Simulation summary

compound & symmetry & method & enthalpy of formation [eV per atom] \\
\hline
CsCuAlF$_{6}$ & C2, monoclinic & r2SCAN+rVV10 & -3.05 \\